First-principles data

With r2SCAN, we obtain for Ge substituting for Si (6-fold site) in NbReSi (P-62m) (16.7% Ge) a density of states within about 0.4 eV of the Fermi level of 0.575 states/eV per atom.
With r2SCAN, we obtain for MoN (molybdenum mononitride) (P31c, no. 159) a density of states within about 0.4 eV of the Fermi level of 0.357 states/eV per atom.
With r2SCAN+rVV10, we obtain for Ga2NAs (Cm) a density of states within about 0.4 eV of the Fermi level of 0.048 states/eV per atom.
Calculations on a substitutional P impurity at the B site (P_B) (site 1 of 3) in omega-tungsten diboride (substitution level 1/32) with PBE yield a density of states within about 0.4 eV of the Fermi level of 0.280 states/eV per atom.
Calculations on Cu3Au-type ScPt3 with PBE (remark: doubtful) yield a density of states within about 0.4 eV of the Fermi level of 0.632 states/eV per atom.
Calculations on a substitutional N impurity at the C site (N_C) in Nb2C (diniobium carbide) (P-3m1, no. 164) (substitution level 1/9) with PBEsol yield a density of states within about 0.4 eV of the Fermi level of 0.489 states/eV per atom.
Calculations on TiAu2 (I4/mmm, no. 139) with r2SCAN yield a density of states within about 0.4 eV of the Fermi level of 0.496 states/eV per atom, a spin polarisation near the Fermi level of 42.42 % and a largest spin moment on one atom of 0.413 μB.
Calculations on InPbAl4 (P2/m) with PBE yield a density of states within about 0.4 eV of the Fermi level of 0.474 states/eV per atom and an energy of mixing from InAl2 and PbAl2 in the P-3m1 structure of 9.797 meV/atom.
With WC, we obtain for a substitutional Al impurity at the Si site (Al_Si) in Si4Ge3C (P-43m, no. 215) (dopant: Al, 25%) a density of states within about 0.4 eV of the Fermi level of 0.275 states/eV per atom.
With PBE+D3(BJ), we obtain for a neutral Ta vacancy in 2H-TaSe2 (P63/mmc) (24-atom cell) (remark: doubtful) a density of states within about 0.4 eV of the Fermi level of 0.566 states/eV per atom.
With WC, we obtain for Y substituting for La in CaCu5-type LaNi5 (P6/mmm) (25% Y) a density of states within about 0.4 eV of the Fermi level of 1.131 states/eV per atom, a spin polarisation near the Fermi level of -31.44 %, a net spin moment of the cell of 5.71 μB and a largest spin moment on one atom of 0.371 μB.
With PBE, we obtain for a substitutional Se impurity at the Bi site (Se_Bi) in InBAsBi (R3m, no. 160) (dopant: Se, 14.3%) (remark: doubtful) a density of states within about 0.4 eV of the Fermi level of 0.161 states/eV per atom.